Calculated properties

DFT-r2SCAN run on Ta4Co3 [#191] finished: reflectance dip wavelength = 570 nm, dip reflectivity R_dip = 58 %
DFT-r2SCAN run on Hf2AlSi3 [#38] finished: reflectance dip wavelength = 610 nm, dip reflectivity R_dip = 48 %
DFT-r2SCAN run on Ba2Pt2Zn [#71] finished: reflectance dip wavelength = 390 nm, dip reflectivity R_dip = 39 %
DFT-r2SCAN run on KHf4CN4 [#166] finished: reflectance dip wavelength = 480 nm, dip reflectivity R_dip = 21 %